Computed values

Formula & Symmetry & Theory & Remark & Energy of mixing from In2Sb2Se3Te3 and In2Sc2Se3Te3 in the Imm2 structure [meV/atom] \\
\hline
In$_{2}$ScSbSe$_{3}$Te$_{3}$ & Imm2 & PET-OMat-S (machine-learned potential) & doubtful: the cell and its end members may not have kept one structure & 9.206 \\